Crystal & Case & Method & Remark & Result \\
\hline
aqueous YF$_{2}$(H$_{2}$O)-OY(OH)$_{2}$(H$_{2}$O) + H$_{2}$O$_{2}$ reaction (Y–O cleaved, etchant O–O bond preserved, Y$_{2}$O$_{3}$ cluster model) & 3 further explicit waters, etchant at 1 mol/L, an alternative to the lowest path found, a path on which the metal first binds the new group & r2SCAN-D4/SMD//B3LYP-D4 & this method missed its lab check; the metal has fewer neighbors than in many solids, so may react far more easily than its film; the metal may hold too few waters; ωB97M-V's barriers on metals are below measured ones; forms with a further bridge, which can be much lower, were left out & effective activation Gibbs energy at 25 °C (maximum rise above the lowest preceding minimum, reactants included) 34.1 kJ mol⁻¹ \\
NiSi(010) (clean surface, Pnma indexing, b = shortest axis) & reacted NO (split into N (on Ni and Si) and O (on Si)), coverage 0.89 per nm² & r2SCAN on r2SCAN+rVV10 geometries & the thin slab distorts; the surface is metastable, as it has a lower form; other products may be lower & Φ_(surface+adsorbate) 4.99 eV \\